First-principles data

Calculations on HfC in P6$_{3}$/mmc with GGA-PBEsol yield a volume of 13.0 Å³/atom.
Calculations on the (100) surface of AcZnAsO in P4/nmm (8.3 Å thick) with GGA-PBEsol yield an E$_{vac}$ − E$_{VBM}$ of 3.70 eV.